Simulation summary

crystal  space group  theory  result
KAuTe  Cmcm  HSEsol  net moment 0.00 μB/atom
tetragonal intermetallic Au3Al4  I4/mmm, #139  r2SCAN  energy of formation -0.36 eV/atom